Simulation summary

Q: What does HSE06 (relaxed in HSE06) give for a substitutional fluorine impurity (F_O) in low-density (5.53 g cm⁻³) amorphous InGaZnO₄ (on a fourfold-coordinated O site with In neighbors at 2.13, 2.16, 2.22 and 2.34 Å in the defect-free host) (remark: a learned potential made the glass; not checked against measurements; one site in one model)?
A: The Fermi level, counted upwards from the conduction band minimum, at which the ion takes two electrons and parts into a neutral O vacancy and a distant ion (charge +1) is 0.16 eV.